First-principles data

Task: estimate the r2SCAN result for Ce2N2Te [I4/mmm].
Answer: G 38.9 GPa, modulus of elasticity in tension 100 GPa, Poisson ratio (ν) 0.29, mass density 7.08 g/cc, hydrostatic bulk modulus 76.8 GPa and A^U 2.2

Task: estimate the r2SCAN result for Y<sub>2</sub>Pd<sub>3</sub>AuSi<sub>4</sub> [P-4m2].
Answer: G 57.8 GPa, modulus of elasticity in tension 152 GPa, Poisson ratio (ν) 0.32, mass density 7.75 g/cc, hydrostatic bulk modulus 137 GPa and A^U 0.26